Calculated properties

Task: estimate the PBEsol + non-self-consistent spin-orbit coupling on rescaled r2SCAN geometries result for a freestanding [0001]-oriented nanowire, 0.97 nm in diameter, of Pd2Al3 [P-3m1] (longitudinal transport at 300 K, one 24-atom Al14Pd10 unit per period) (remark: not checked against measurements).
Answer: ballistic conductance 5.93 G₀, ballistic conductance per cross-sectional area 0.625 ×10¹⁵ S/m², ratio to the bulk's ballistic conductance per area 1.39 and ratio to the bulk's conductivity (at the same constant relaxation time) 0.847

Task: estimate the DFT (r2SCAN) result for a freestanding [2-1-10]-oriented nanowire, 0.59 nm in diameter, of TaSi2 (tantalum disilicide) [P6_222] (longitudinal transport at 300 K, one 9-atom Ta3Si6 unit per period) (remark: not checked against measurements; partly reconstructed from the ideal cut; very sensitive to the Fermi level).
Answer: ballistic conductance 1.04 G₀, ballistic conductance per cross-sectional area 0.297 ×10¹⁵ S/m², ratio to the bulk's ballistic conductance per area 0.797 and ratio to the bulk's conductivity (at the same constant relaxation time) 1.09

Q: What does DFT (r2SCAN) give for a freestanding [100]-oriented nanowire, 0.63 nm in diameter, of Ru2Al3 [I4/mmm] (longitudinal transport at 300 K, one 7-atom Al4Ru3 unit per period) (remark: not checked against measurements; magnetic here, unlike the bulk, perhaps spuriously; its moments gain little, and may vanish with more k-points)?
A: The ballistic conductance (Fermi level shifted by -0.2 eV) is 5.69 G₀, the ballistic conductance (Fermi level shifted by -0.1 eV) is 5.01 G₀, the ballistic conductance (Fermi level shifted by +0.1 eV) is 3.23 G₀ and the ballistic conductance (Fermi level shifted by +0.2 eV) is 2.85 G₀.

Task: estimate the PBEsol on rescaled r2SCAN geometries result for a freestanding [010]-oriented nanowire, 0.87 nm in diameter, of PdSi (palladium monosilicide) [Pnma] (longitudinal transport at 300 K, one 14-atom Pd7Si7 unit per period) (remark: not checked against measurements).
Answer: ballistic conductance (Fermi level shifted by -0.2 eV) 4.10 G₀, ballistic conductance (Fermi level shifted by -0.1 eV) 2.64 G₀, ballistic conductance (Fermi level shifted by +0.1 eV) 5.12 G₀ and ballistic conductance (Fermi level shifted by +0.2 eV) 4.10 G₀

Task: estimate the DFT (r2SCAN) result for a freestanding [110]-oriented nanowire, 0.43 nm in diameter, of Mo3Si (trimolybdenum silicide) [Pm-3n] (longitudinal transport at 300 K, one 7-atom Mo5Si2 unit per period) (remark: not checked against measurements; magnetic here, unlike the bulk, perhaps spuriously; functionals differ widely on its moments; a lower magnetic state may have been missed).
Answer: ballistic conductance (Fermi level shifted by -0.2 eV) 0.0062 G₀, ballistic conductance (Fermi level shifted by -0.1 eV) 0.0001 G₀, ballistic conductance (Fermi level shifted by +0.1 eV) 0.0001 G₀ and ballistic conductance (Fermi level shifted by +0.2 eV) 0.0045 G₀

Q: What does PBEsol + non-self-consistent spin-orbit coupling on rescaled r2SCAN geometries give for a freestanding [2-1-10]-oriented nanowire, 1.6 nm in diameter, of Al3Ir [P6_3/mmc] (longitudinal transport at 300 K, one 56-atom Al42Ir14 unit per period) (remark: not checked against measurements; partly reconstructed from the ideal cut; a slightly lower magnetic state may exist)?
A: The ballistic conductance (Fermi level shifted by -0.2 eV) is 8.57 G₀, the ballistic conductance (Fermi level shifted by -0.1 eV) is 7.30 G₀, the ballistic conductance (Fermi level shifted by +0.1 eV) is 7.69 G₀ and the ballistic conductance (Fermi level shifted by +0.2 eV) is 8.88 G₀.

Q: What does RPBE on rescaled r2SCAN geometries give for a freestanding [100]-oriented nanowire, 1.03 nm in diameter, of ZrN (zirconium nitride) [Fm-3m] (longitudinal transport at 300 K, one 32-atom Zr16N16 unit per period) (remark: not checked against measurements)?
A: The ballistic conductance is 10.2 G₀, the ballistic conductance per cross-sectional area is 0.928 ×10¹⁵ S/m², the ratio to the bulk's ballistic conductance per area is 0.901 and the ratio to the bulk's conductivity (at the same constant relaxation time) is 0.555.

Q: What does RPBE on rescaled r2SCAN geometries give for a free-standing 0.87 nm diameter [111] nanowire of RuSi [Pm-3m] (24 atoms per repeat, as Ru12Si12, 300 K, current along the wire) (remark: not checked against measurements)?
A: The ballistic conductance (Fermi level shifted by -0.2 eV) is 5.21 G₀, the ballistic conductance (Fermi level shifted by -0.1 eV) is 6.67 G₀, the ballistic conductance (Fermi level shifted by +0.1 eV) is 6.53 G₀ and the ballistic conductance (Fermi level shifted by +0.2 eV) is 6.29 G₀.

Q: What does RPBE on rescaled r2SCAN geometries give for a freestanding [10-10]-oriented nanowire, 0.82 nm in diameter, of NbSi2 (niobium disilicide) [P6_222] (longitudinal transport at 300 K, one 30-atom Nb10Si20 unit per period) (remark: not checked against measurements; its moments gain little, and may vanish with more k-points)?
A: The ballistic conductance is 3.56 G₀, the ballistic conductance per cross-sectional area is 0.514 ×10¹⁵ S/m², the ratio to the bulk's ballistic conductance per area is 1.50, the ratio to the bulk's conductivity (at the same constant relaxation time) is 1.58 and the share of the ballistic conductance in the majority spin channel is 52 %.

Task: estimate the PBEsol on rescaled r2SCAN geometries result for a freestanding [2-1-10]-oriented nanowire, 0.96 nm in diameter, of Pd2Si (palladium silicide) [P-62m] (longitudinal transport at 300 K, one 33-atom Pd22Si11 unit per period) (remark: not checked against measurements; partly reconstructed from the ideal cut; very sensitive to the Fermi level).
Answer: ballistic conductance (Fermi level shifted by -0.2 eV) 1.13 G₀, ballistic conductance (Fermi level shifted by -0.1 eV) 2.78 G₀, ballistic conductance (Fermi level shifted by +0.1 eV) 1.68 G₀ and ballistic conductance (Fermi level shifted by +0.2 eV) 2.06 G₀

Task: estimate the DFT (r2SCAN) result for a freestanding [100]-oriented nanowire, 0.94 nm in diameter, of PtAl2 (platinum dialuminide) [Fm-3m] (longitudinal transport at 300 K, one 24-atom Al16Pt8 unit per period) (remark: not checked against measurements).
Answer: ballistic conductance 5.19 G₀, ballistic conductance per cross-sectional area 0.577 ×10¹⁵ S/m², ratio to the bulk's ballistic conductance per area 0.627 and ratio to the bulk's conductivity (at the same constant relaxation time) 0.427

Task: estimate the RPBE on rescaled r2SCAN geometries result for a freestanding [110]-oriented nanowire, 1.67 nm in diameter, of Rh (rhodium metal) [Fm-3m] (periodic cell of 43 atoms, current parallel to the wire, at 300 K) (remark: not checked against measurements; functionals differ widely on its moments).
Answer: ballistic conductance (Fermi level shifted by -0.2 eV) 46.6 G₀, ballistic conductance (Fermi level shifted by -0.1 eV) 45.9 G₀, ballistic conductance (Fermi level shifted by +0.1 eV) 44.3 G₀ and ballistic conductance (Fermi level shifted by +0.2 eV) 45.0 G₀

Q: What does PBEsol on rescaled r2SCAN geometries give for a freestanding [110]-oriented nanowire, 0.65 nm in diameter, of Ta2Si (ditantalum silicide) [I4/mcm] (longitudinal transport at 300 K, one 18-atom Ta12Si6 unit per period) (remark: not checked against measurements)?
A: The ballistic conductance (Fermi level shifted by -0.2 eV) is 1.00 G₀, the ballistic conductance (Fermi level shifted by -0.1 eV) is 1.07 G₀, the ballistic conductance (Fermi level shifted by +0.1 eV) is 1.93 G₀ and the ballistic conductance (Fermi level shifted by +0.2 eV) is 1.93 G₀.

Task: estimate the RPBE on rescaled r2SCAN geometries result for a freestanding [10-10]-oriented nanowire, 0.62 nm in diameter, of Cu2Al3 [P-3m1] (longitudinal transport at 300 K, one 15-atom Al9Cu6 unit per period) (remark: not checked against measurements; run without spin, though it may be magnetic).
Answer: ballistic conductance (Fermi level shifted by -0.2 eV) 2.90 G₀, ballistic conductance (Fermi level shifted by -0.1 eV) 3.00 G₀, ballistic conductance (Fermi level shifted by +0.1 eV) 1.89 G₀ and ballistic conductance (Fermi level shifted by +0.2 eV) 2.08 G₀

Task: estimate the RPBE on rescaled r2SCAN geometries result for a freestanding [110]-oriented nanowire, 0.57 nm in diameter, of OsAl [Pm-3m] (longitudinal transport at 300 K, one 8-atom Al4Os4 unit per period) (remark: not checked against measurements; partly reconstructed from the ideal cut).
Answer: ballistic conductance (Fermi level shifted by -0.2 eV) 2.15 G₀, ballistic conductance (Fermi level shifted by -0.1 eV) 2.10 G₀, ballistic conductance (Fermi level shifted by +0.1 eV) 1.45 G₀ and ballistic conductance (Fermi level shifted by +0.2 eV) 3.79 G₀

Q: What does RPBE on rescaled r2SCAN geometries give for a freestanding [111]-oriented nanowire, 0.77 nm in diameter, of ScAl [Pm-3m] (longitudinal transport at 300 K, one 14-atom Al7Sc7 unit per period) (remark: not checked against measurements; partly reconstructed from the ideal cut; very sensitive to the Fermi level)?
A: The ballistic conductance (Fermi level shifted by -0.2 eV) is 4.06 G₀, the ballistic conductance (Fermi level shifted by -0.1 eV) is 3.46 G₀, the ballistic conductance (Fermi level shifted by +0.1 eV) is 2.20 G₀ and the ballistic conductance (Fermi level shifted by +0.2 eV) is 1.80 G₀.

Q: What does DFT (r2SCAN) give for a freestanding [110]-oriented nanowire, 1.05 nm in diameter, of HfN (hafnium nitride) [Fm-3m] (longitudinal transport at 300 K, one 24-atom Hf12N12 unit per period) (remark: not checked against measurements; magnetic here, unlike the bulk, perhaps spuriously)?
A: The ballistic conductance (Fermi level shifted by -0.2 eV) is 4.07 G₀, the ballistic conductance (Fermi level shifted by -0.1 eV) is 4.09 G₀, the ballistic conductance (Fermi level shifted by +0.1 eV) is 3.70 G₀ and the ballistic conductance (Fermi level shifted by +0.2 eV) is 4.02 G₀.

Q: What does RPBE on rescaled r2SCAN geometries give for a freestanding [0001]-oriented nanowire, 1 nm in diameter, of Re (rhenium) [P6_3/mmc] (periodic cell of 24 atoms, current parallel to the wire, at 300 K) (remark: not checked against measurements)?
A: The ballistic conductance (Fermi level shifted by -0.2 eV) is 11.3 G₀, the ballistic conductance (Fermi level shifted by -0.1 eV) is 11.9 G₀, the ballistic conductance (Fermi level shifted by +0.1 eV) is 12.6 G₀ and the ballistic conductance (Fermi level shifted by +0.2 eV) is 9.49 G₀.

Q: What does DFT (r2SCAN) give for a free-standing 0.96 nm diameter [100] nanowire of AuAl2 [Fm-3m] (24 atoms per repeat, as Al16Au8, 300 K, current along the wire) (remark: not checked against measurements)?
A: The ballistic conductance (Fermi level shifted by -0.2 eV) is 6.13 G₀, the ballistic conductance (Fermi level shifted by -0.1 eV) is 4.57 G₀, the ballistic conductance (Fermi level shifted by +0.1 eV) is 4.16 G₀ and the ballistic conductance (Fermi level shifted by +0.2 eV) is 3.04 G₀.

Task: estimate the RPBE on rescaled PBEsol geometries result for a freestanding [111]-oriented nanowire, 0.83 nm in diameter, of Co (cobalt) [Fm-3m] (periodic cell of 31 atoms, current parallel to the wire, at 300 K) (remark: not checked against measurements; a lower magnetic state may have been missed).
Answer: ballistic conductance 4.07 G₀, ballistic conductance per cross-sectional area 0.559 ×10¹⁵ S/m², ratio to the bulk's ballistic conductance per area 0.359, ratio to the bulk's conductivity (at the same constant relaxation time) 0.285 and share of the ballistic conductance in the majority spin channel 45 %

Task: estimate the DFT (r2SCAN) result for a free-standing 0.44 nm diameter [110] nanowire of Os2Al3 [I4/mmm] (5 atoms per repeat, as Al3Os2, 300 K, current along the wire) (remark: not checked against measurements; partly reconstructed from the ideal cut; magnetic here, unlike the bulk, perhaps spuriously).
Answer: ballistic conductance (Fermi level shifted by -0.2 eV) 0.986 G₀, ballistic conductance (Fermi level shifted by -0.1 eV) 0.996 G₀, ballistic conductance (Fermi level shifted by +0.1 eV) 1.39 G₀ and ballistic conductance (Fermi level shifted by +0.2 eV) 1.76 G₀

Task: estimate the DFT (r2SCAN) result for a freestanding [110]-oriented nanowire, 2.03 nm in diameter, of Al3Sc (scandium trialuminide) [Pm-3m] (longitudinal transport at 300 K, one 110-atom Al82Sc28 unit per period) (remark: not checked against measurements; a slightly lower magnetic state may exist).
Answer: ballistic conductance 12.5 G₀, ballistic conductance per cross-sectional area 0.298 ×10¹⁵ S/m², ratio to the bulk's ballistic conductance per area 0.522 and ratio to the bulk's conductivity (at the same constant relaxation time) 0.176

Q: What does RPBE on rescaled r2SCAN geometries give for a freestanding [0001]-oriented nanowire, 0.97 nm in diameter, of Pt2Al3 [P-3m1] (longitudinal transport at 300 K, one 24-atom Al14Pt10 unit per period) (remark: not checked against measurements)?
A: The ballistic conductance (Fermi level shifted by -0.2 eV) is 5.53 G₀, the ballistic conductance (Fermi level shifted by -0.1 eV) is 5.87 G₀, the ballistic conductance (Fermi level shifted by +0.1 eV) is 4.35 G₀ and the ballistic conductance (Fermi level shifted by +0.2 eV) is 4.97 G₀.

Task: estimate the RPBE on rescaled r2SCAN geometries result for a freestanding [001]-oriented nanowire, 0.64 nm in diameter, of Cu3Al [Pmmn] (transport along the wire at 300 K, repeat unit Al3Cu9 (12 atoms), axes chosen so that a is shorter than b) (remark: not checked against measurements; partly reconstructed from the ideal cut).
Answer: ballistic conductance 3.99 G₀, ballistic conductance per cross-sectional area 0.915 ×10¹⁵ S/m², ratio to the bulk's ballistic conductance per area 0.978 and ratio to the bulk's conductivity (at the same constant relaxation time) 0.688